First-principles data

Calculations on YAcO2Cl2 [Imma] with DFT (r2SCAN) yield a density of 5.88 g/cm³, an energy above competing phases of 32 meV/atom and a cohesive energy of 6.09 eV/atom.